{"compound": "amorphous Si3N4 with F and NH surface densities of 4.3 and 4.3 nm⁻², respectively", "system": "reaction N-H* + Hf(OtBu)4 → N-Hf(OtBu)3* + tBuOH (Hf(OtBu)4 = tetrakis(tert-butoxo)hafnium), 1.16 nm² slab cell, gas phase at 10 Pa", "method": "transition-state theory on ωB97M-V//r2SCAN+rVV10", "remark": "r2SCAN+rVV10 missed its lab check on sticking probabilities; crowded by its periodic images; its edge-sharing tetrahedra may be unusually reactive; one patch of a glass that a learned potential made; the slab has a lower form", "lg(r_net / s⁻¹) per site, competing pathways excluded, T = 150 °C": 2.8, "lg(r_net / s⁻¹) per site, competing pathways excluded, T = 250 °C": 1.3, "lg(r_net / s⁻¹) per site, competing pathways excluded, T = 350 °C": 0.2, "lg(r_net / s⁻¹) per site, competing pathways excluded, T = 450 °C": -0.6}
{"compound": "bare Ru(10-10) surface", "system": "full inhibitor layer of aniline (bound by aniline → C6H6N* + ½ H2), surface cell area 0.92 nm², 3.3 molecules nm⁻²", "method": "r2SCAN+rVV10", "remark": "this form may be reached only by further steps", "maximum pinhole diameter after loss of the most weakly bound molecule [Å]": 3.5, "fractional coverage based on van der Waals radii": 0.98, "maximum gap diameter, d_max [Å]": 0.4, "average adsorbate height above the surface (to the top atom of each molecule) [Å]": 3.7}